DFT results

crystal	theory	remark	dissociation energy at 0 K [eV]
the gas-phase dissociation TiCl3(NH3)⁻ → TiCl3⁻ + NH3	ωB97M-V//ωB97X-D3(BJ)	not checked against measurements	0.67
RuF(CO)4⁺ + F dissociation pathway of isolated RuF2(CO)4⁺	ωB97M-V//ωB97X-D3(BJ)	not checked against measurements	2.28
gas-phase dissociation SH(OEt)⁻ → S(OEt)⁻ + H	ωB97M-V//ωB97X-D3(BJ)	not checked against measurements	1.82
the gas-phase dissociation W(CO)5(OH2)⁺ → W(CO)4(OH2)⁺ + CO	ωB97M-V//ωB97X-D3(BJ)	not checked against measurements; far from the other functionals	1.52
the gas-phase dissociation GeMe3(NCO)⁺ → GeMe2(NCO)⁺ + CH3	ωB97M-V//ωB97X-D3(BJ)	not checked against measurements	0.72
gas-phase dissociation PMe2(NHMe)⁺ → PMe(NHMe)⁺ + CH3	ωB97M-V//ωB97X-D3(BJ)	not checked against measurements	1.97
gas-phase dissociation Cu(O2CH)2⁻ (rearranged) → Cu(O2CH)⁻ (rearranged) + O2CH	ωB97M-V//ωB97X-D3(BJ)	not checked against measurements; the double hybrid and the other functionals disagree	5.26
the gas-phase dissociation ScEtCl2⁺ → ScEtCl + Cl⁺	ωB97M-V//ωB97X-D3(BJ)	not checked against measurements	9.87